Compound  Symmetry  System  Theory  Remark  Result  measured
orthorhombic NiGe  Pnma, no. 62  under biaxial strain of +2% in the (001) plane  DFT-PBEsol  -  DOS within ~0.2 eV of EF 0.281 states/eV per atom; strain energy 7.233 meV atom⁻¹; half-trace of the in-plane stress tensor (compression negative) 4.307 GPa  -
Y-Mn-Ni-Pb compound YMnNi2Pb2  Amm2, no. 38  -  DFT-PBE  -  unit-cell edge length a 4.281 Å; cell length b 16.84 Å; lattice parameter c 9.746 Å  -
GeBiGa3Te7  P3m1, no. 156  under biaxial strain of +0.75% in the (0001) plane  r²SCAN+rVV10  -  εzz (z normal to the (0001) plane) -0.714 %  -
CoNiGe4 (cobalt nickel germanide)  R-3m, no. 166  -  LAK  -  DOS within ~0.2 eV of EF 0.242 states/eV per atom  -
Ca2Zn3O5 (calcium zinc oxide)  Immm, no. 71  -  DFT-PBE  -  unit-cell edge length a 3.206 Å; cell length b 4.243 Å; lattice parameter c 18.19 Å; crystal density 4.782 g/cm^3; nearest-neighbor distance averaged over all atoms 2.092 Å; d_min(O–first shell) 1.920 Å  -
Li-Rh-Al compound LiRhAl2  Fm-3m, no. 225  under biaxial strain of -1% in the (001) plane  DFT-PBEsol  without LO-TO splitting  maximum zone-center phonon frequency (no LO-TO splitting) 460 1/cm  -
Na2TaOsO6 (sodium tantalum osmium oxide)  R-3, no. 148  -  DFT-PBE  doubtful: it includes the strain energy of another functional's geometry  E_f -1.93 eV atom⁻¹  -
Sc-Ag compound ScAg2  I4/mmm, no. 139  -  DFT-PBEsol  -  unit-cell edge length a 3.502 Å; lattice parameter c 8.804 Å; crystal density 8.016 g/cm^3; nearest-neighbor distance averaged over all atoms 2.877 Å  a = 3.519, c = 8.992 Å (MoSi2 type)